CH2 adsorbed on the W(110) surface
functional: rev-vdW-DF2
shortest bond from adsorbate C to surface W: 2.21 Å
shortest bond from adsorbate H to surface W: 1.96 Å
longest C-H bond length within the adsorbate: 1.18 Å